First-principles data

With DFT (PBEsol), we obtain for the solute Sb on the (111) surface of Cu (Fm-3m) (unreconstructed, with the A step (close-packed, with a square microfacet), on the vicinal (557) surface with terraces 12.4 Å wide, one Sb per 7.6 Å of step, with Sb as an adatom on the terrace, in an hcp hollow) (remark: not checked against measurements; on a coarse k-mesh) an energy relative to the most stable adatom site on the terrace of 0.04 eV.